Computed values

- WSSe (Pmma), sheet, 4 layers: HSE06+D3(BJ) (remark: doubtful) electron band mass 0.42 m₀
- Cs2BrClF12 (R-3, no. 148): DFT (PBEsol) (remark: doubtful) electron band mass 5.33 m₀
- SbAs3Se6 (Pmc21, no. 26): rev-vdW-DF2 electron band mass 0.26 m₀
- Ca4N2ClI (R-3m): DFT (r2SCAN) electron band mass 0.58 m₀
- Bi3Ir4AsS4 (R3, no. 146): DFT (r2SCAN) electron band mass 0.54 m₀
- InZnAsSe (R3m, no. 160): HISS electron band mass 0.09 m₀
- SnTeS4 (C2/m), sheet, 5 layers: DFT-LDA electron band mass 0.37 m₀
- Sr3BaSb2O (I4mm, no. 107): BLYP+D3 electron band mass 0.20 m₀